{"compound": "Hf1 S2", "space_group": "P-3m1, No. 164", "system": "neutral S-site vacancy (VS)", "method": "r2SCAN meta-GGA", "net magnetic moment of the vacancy supercell relative to the pristine supercell [Bohr magnetons]": 0.00}
{"compound": "In2 N3 Sc4", "space_group": "R-3m, No. 166", "method": "r2SCAN meta-GGA", "net magnetization [μ_B/atom]": 0.0}
{"compound": "Gd2 H2 K1 S2(0001) slab", "space_group": "R-3m, No. 166", "method": "r2SCAN meta-GGA", "surface energy σ [J m-2]": 0.6}
{"compound": "HfCu6Zn2Al2Si2", "space_group": "Immm", "system": "(101) surface", "method": "r2SCAN meta-GGA", "remark": "on the HfCu2Al2 side of (101), nearest to Cu and Hf", "NH3 dissociation barrier relative to the adsorbed molecule at the r2SCAN level [eV]": 0.89, "r2SCAN transition-state energy for NH3 dissociation [eV]": -0.38, "dissociative chemisorption energy of NH3 with fragments on neighbouring sites at the r²SCAN level [eV]": -1.45}
{"compound": "Al4 F30 In4 Mg1 Ni1", "space_group": "P-1, No. 2", "method": "HSE06 hybrid DFT", "calculated band gap [eV]": 3.7}
{"compound": "CoPt", "space_group": "P-3m1", "method": "r2SCAN meta-GGA", "enthalpy of formation [eV/atom]": -0.1, "experimental value": "CoPt (P4/mmm): formation enthalpy = -26.8 kJ/mol (ordered)"}
{"compound": "As4 Cs3 Ga6 Ge7(311) slab", "space_group": "F-43m, No. 216", "method": "r²SCAN+rVV10", "surface energy σ [J m-2]": 0.6}
{"compound": "Br4 K2 Mg1", "space_group": "I4/mmm, No. 139", "method": "DD-r²SCANH with spin-orbit coupling", "difference between the lowest direct and fundamental band gaps (E_dir − Eg) in DD-r2SCANH [eV]": 0.19}
{"compound": "O6 Pb1 V2", "space_group": "C2/m, No. 12", "method": "DFT (PBEsol)", "mass density [g/cm3]": 5.09, "energy above the convex hull of competing phases [meV atom⁻¹]": -3, "experimental value": "O6 Pb1 V2 (Pnma): density = 5.88 g/cm³"}
{"compound": "Mo2AlC MAX phase", "space_group": "P63/mmc", "method": "r2SCAN meta-GGA", "mean atomic volume [A^3/atom]": 13}
{"compound": "Ba1 S2 Sn1", "space_group": "P2_1/c, No. 14", "method": "HSE06+D3", "net magnetization [μ_B/atom]": 0.0}
{"compound": "KAc2SbTe2", "space_group": "P-3m1", "method": "HSE06 hybrid DFT", "calculated band gap [eV]": 1.3}
{"compound": "B1 O1 Ti2", "space_group": "I4_1/amd, No. 141", "method": "r2SCAN meta-GGA", "enthalpy of formation [eV/atom]": -1.8}
{"compound": "B2 Ni1 Zr1", "space_group": "Cmcm, No. 63", "method": "r2SCAN meta-GGA", "calculated band gap [eV]": 0.0}
{"compound": "CuAlSi2N4", "space_group": "I-4", "method": "r²SCAN+rVV10", "net magnetization [μ_B/atom]": 0.0}
{"compound": "Ba2 Ge3 Si1", "space_group": "P-3m1, No. 164", "method": "r²SCAN+rVV10", "mass density [g/cm3]": 5.35, "energy above the convex hull of competing phases [meV atom⁻¹]": 21, "atomisation energy per atom [eV/atom]": 4.15, "electronic density of states at the Fermi level N(EF) [per eV per atom]": 0.14}
{"compound": "Mg2 Pt4 Si1(001) slab", "space_group": "P4/mmm, No. 123", "method": "r2SCAN meta-GGA", "surface energy σ [J m-2]": 1.4}
{"compound": "pyrochlore Hg2Ru2O7", "system": "neutral O-site vacancy (VO), at the O-rich extreme", "method": "r2SCAN meta-GGA", "ΔEf [eV]": 1.2}
{"compound": "Ba2 Ni7 S2 Sb8 Sc8", "space_group": "P-4m2, No. 115", "method": "r2SCAN meta-GGA", "enthalpy of formation [eV/atom]": -1.2}
{"compound": "Ga2 K1 Na1 O12 Ti4", "space_group": "P2_1/m, No. 11", "method": "r²SCAN+rVV10", "mass density [g/cm3]": 3.92, "energy above the convex hull of competing phases [meV atom⁻¹]": 45}
{"compound": "Bi2 In4 S9", "space_group": "P2_1/m, No. 11", "method": "G0W0 with spin-orbit coupling", "calculated band gap [eV]": 2.3}
{"compound": "Bi2 C8 Na1 Ta1 Zr8", "space_group": "R-3m, No. 166", "system": "He in an interstitial position (He_i)", "method": "r2SCAN meta-GGA", "He binding energy (one added atom) [eV]": -0.76, "relaxation volume of one He interstitial [Å3]": 3.9, "ΔM_tot of the cell on adding one He atom [Bohr magnetons]": 0.00}
{"compound": "N1 Ta1", "space_group": "P-6, No. 174", "method": "r2SCAN meta-GGA", "bulk elastic modulus [GPa]": 342, "experimental value": "N1 Ta1 (phase not stated): bulk modulus = 288 GPa"}
{"compound": "chalcopyrite LiAlTe2", "system": "Be-for-Al substitution (BeAl)", "method": "r²SCAN, against HSE06's band edges", "acceptor transition level relative to the valence band maximum [eV]": 0.69, "deepest defect level measured from the nearest band edge [eV]": 0.69}
{"compound": "La1 Ni2(10-11) slab", "space_group": "P6_3/mmc, No. 194", "system": "nonmagnetic calculation", "method": "r2SCAN meta-GGA", "work function Φ [eV]": 2.5}
{"compound": "Be13 O16 Zn3", "space_group": "I-43m, No. 217", "method": "HSE06 hybrid DFT", "calculated smallest direct gap [eV]": 6.77}
{"compound": "Li1 O4 Rh2", "space_group": "P2/m, No. 10", "method": "r2SCAN meta-GGA", "enthalpy of formation [eV/atom]": -1.2}
{"compound": "Mn3 Si1(110) slab", "space_group": "P4_2/n, No. 86", "system": "slab: large", "method": "r2SCAN meta-GGA", "meta-GGA (r2SCAN) adsorption energy for *C [eV]": 2.12, "meta-GGA (r2SCAN) adsorption energy for *O [eV]": -0.84, "E_ads(C) − E_ads(O) (r2SCAN) [eV]": 2.97}
{"compound": "Ga3 Tb1", "space_group": "P6_3/mmc, No. 194", "method": "r2SCAN meta-GGA", "remark": "4f levels left out", "calculated band gap [eV]": 0.0}
{"compound": "Mg1 N4 Zr3", "space_group": "P6_3/mmc, No. 194", "method": "r2SCAN meta-GGA", "mass density [g/cm3]": 6.25, "energy above the convex hull of competing phases [meV atom⁻¹]": 25, "atomisation energy per atom [eV/atom]": 6.53, "electronic density of states at the Fermi level N(EF) [per eV per atom]": 0.10}
{"compound": "Zr3TiO", "space_group": "Pm-3m", "system": "(211) surface", "method": "r²SCAN+rVV10", "work function Φ [eV]": 3.7}
{"compound": "Al2 Fe1 Ir1(110) slab", "space_group": "Fm-3m, No. 225", "method": "r2SCAN meta-GGA", "work function Φ [eV]": 4.9}